DFT results

Ca1 O8 P2 Pu1 (space group #12) by r2SCAN+U → on-site magnetic moment m_Pu 3.57 Bohr magnetons
Al1 Co3 Zr2 (space group #194) by r2SCAN → on-site magnetic moment m_Zr -0.10 Bohr magnetons
B2 Ni1 O6 Sn1 (space group #148) by r2SCAN+U → on-site magnetic moment m_Ni 1.74 Bohr magnetons
KLiAgF6 (space group C2) by r2SCAN → on-site magnetic moment m_Ag 0.38 Bohr magnetons
Cl12 Fe3 Na1 (space group #161) by r2SCAN+U+rVV10 → on-site magnetic moment m_Fe 3.75 Bohr magnetons
Ga1 Mn1 Mo2 N1 (space group #123) by r2SCAN → on-site magnetic moment m_Mo -0.30 Bohr magnetons, on-site magnetic moment m_Mn 2.72 Bohr magnetons, on-site magnetic moment m_N -0.03 Bohr magnetons
C1 La8 Ru2 (space group #12) by r2SCAN → on-site magnetic moment m_C 0.04 Bohr magnetons
Fe2 O4 Pa1 (space group #12) by r2SCAN+U → on-site magnetic moment m_Fe 3.14 Bohr magnetons, on-site magnetic moment m_Pa -0.03 Bohr magnetons
Fe1 Ni3 (space group #166) by r2SCAN → on-site magnetic moment m_Fe 2.88 Bohr magnetons [measured: Fe1 Ni3 (Cu3Au type, Pm-3m): ordered moment 2.97 μB (for Fe, ordered, neutron diffraction)]
CsGdBeF6 (space group P21/m) by r2SCAN → on-site magnetic moment m_Gd 6.88 Bohr magnetons
Cr1 Ni2 Pt1 (space group #123) by r2SCAN → on-site magnetic moment m_Cr 2.85 Bohr magnetons, on-site magnetic moment m_Ni -0.37 Bohr magnetons, on-site magnetic moment m_Pt -0.12 Bohr magnetons
Fe5 V1 Zr4 (space group #123) by r2SCAN → on-site magnetic moment m_V -1.85 Bohr magnetons
Co3 Cu1 Mg2 O8 (space group #160) by r2SCAN+U → on-site magnetic moment m_Cu 0.73 Bohr magnetons, on-site magnetic moment m_Co 0.14 Bohr magnetons
Cl6 Ga1 In2 Np1 (space group #146) by r2SCAN+U → on-site magnetic moment m_Np 3.69 Bohr magnetons
Mn1 Rh3 Sc2 (space group #65) by r2SCAN → on-site magnetic moment m_Sc -0.09 Bohr magnetons, on-site magnetic moment m_Mn 4.04 Bohr magnetons
Ni4IrPt4 (space group I4/mmm) by r2SCAN → on-site magnetic moment m_Ni 0.98 Bohr magnetons, on-site magnetic moment m_Ir 1.04 Bohr magnetons, on-site magnetic moment m_Pt 0.40 Bohr magnetons
Co1 Fe3 Y2 (space group #166) by r2SCAN → on-site magnetic moment m_Y -0.51 Bohr magnetons, on-site magnetic moment m_Fe 2.68 Bohr magnetons, on-site magnetic moment m_Co 1.63 Bohr magnetons
PbCu2MnCl8 (space group P-1) by r2SCAN+U+rVV10 → on-site magnetic moment m_Cu -0.44 Bohr magnetons, on-site magnetic moment m_Mn 4.03 Bohr magnetons
Pu3PtIn3Ge2 (space group P-62m) by r2SCAN → on-site magnetic moment m_Pu 5.10 Bohr magnetons, on-site magnetic moment m_Pt 0.04 Bohr magnetons, on-site magnetic moment m_Ge -0.10 Bohr magnetons
BaPbNiF6 (space group P3) by r2SCAN+U → on-site magnetic moment m_Ni 1.74 Bohr magnetons
Cu4 Ni2 Pt3 (space group #12) by r2SCAN → on-site magnetic moment m_Ni 0.84 Bohr magnetons
Cr1 Cu1 K1 Se3 (space group #11) by r2SCAN → on-site magnetic moment m_Cu -0.09 Bohr magnetons, on-site magnetic moment m_Cr 2.85 Bohr magnetons
CaPt2O6 (space group P-31m) by r2SCAN → on-site magnetic moment m_Pt 0.31 Bohr magnetons, on-site magnetic moment m_O 0.19 Bohr magnetons
Fe3 Ir1 Si4 Y4 (space group #115) by r2SCAN → on-site magnetic moment m_Ir 0.04 Bohr magnetons
Br7 In2 Pu2 (space group #65) by r2SCAN+rVV10 → on-site magnetic moment m_Pu 5.21 Bohr magnetons
TlSr2PuBr8 (space group P2/m) by r2SCAN+rVV10 → on-site magnetic moment m_Pu 4.80 Bohr magnetons
Cs3 O8 Pu1 Y3 (space group #166) by r2SCAN → on-site magnetic moment m_Pu 3.57 Bohr magnetons
C26H32N6NiO8 (space group P-1) by r2SCAN+rVV10 → on-site magnetic moment m_Ni 1.63 Bohr magnetons
Ca1 Cl6 Cr1 Cs1 (space group #149) by r2SCAN+U+rVV10 → on-site magnetic moment m_Cr 2.75 Bohr magnetons
Ca2 Co1 Nb2 O8 (space group #15) by r2SCAN+U → on-site magnetic moment m_Co 2.63 Bohr magnetons
Br1 Cs2 Cu1 I3 (space group #71) by r2SCAN+rVV10 → on-site magnetic moment m_Cu 0.20 Bohr magnetons, on-site magnetic moment m_Br 0.07 Bohr magnetons
La2 Na1 Np1 O6 (space group #14) by r2SCAN+U → on-site magnetic moment m_Np 1.79 Bohr magnetons